First-principles data

formula	symmetry	case	theory	remark	result
HfZrSTeSe2	#6	under biaxial strain of -0.75% in the (100) plane	r²SCAN+D3(BJ)	-	longest distance from Te to its first shell of neighbours 2.897 Å; strain normal to the (100) plane 0.383 %
ZrSnTe4	#36	uniaxial strain ε = +2.25% along [010]	HSE06+D3	-	longest distance from Te to its first shell of neighbours 3.079 Å
Cu2CdSiSe2Te2	#5	uniaxial strain ε = -2% along [001]	HSE06	-	longest distance from Te to its first shell of neighbours 2.822 Å; mean transverse strain 0.774 %
IrAsTe	#29	-	HSE06	-	longest distance from Te to its first shell of neighbours 2.654 Å
AgTeS2	#31	P = 1 GPa	r2SCAN	-	longest distance from Te to its first shell of neighbours 2.376 Å; change in volume -3.321 %
Lu4AsTe3	#65	P = 1.5 GPa	r2SCAN	doubtful	longest distance from Te to its first shell of neighbours 3.185 Å
C12H8N2Te4	#2	under biaxial strain of +1% in the (001) plane	r²SCAN+D3(BJ)	-	longest distance from Te to its first shell of neighbours 2.065 Å; strain normal to the (001) plane -2.450 %
V3Te2Se4	Cm	+2% uniaxial strain along [010]	r²SCAN+D3(BJ)	-	longest distance from Te to its first shell of neighbours 2.752 Å; mean transverse strain -0.596 %